Calculated properties

DFT-HSE06 gives the N$_\text{O}$-V$_\text{O}$ complex in α-alumina (total magnetization (μB): 1 for q = 0, 0 for q = -1) (remark: such energies were too low in their lab check) a vertical emission energy if radiative (electron capture at charge 0) of 1.87 eV, a vertical photoionization energy (electron release from charge -1) of 5.12 eV, a vertical emission energy if radiative (hole capture at charge -1) of 3.00 eV and a vertical photoionization energy (hole release from charge 0) of 6.24 eV. DD-r²SCAN predicts that Sc on Si's site in 3C-SiC (F-43m) (net spin 0 μB at charge +1 and 1 μB at charge 0) (remark: the spin is unsure; may be a broken-symmetry spin state; such values missed their lab check) has a vertical emission energy if radiative (electron capture at charge +1) of 1.93 eV and a vertical photoionization energy (hole release from charge +1) of 0.67 eV.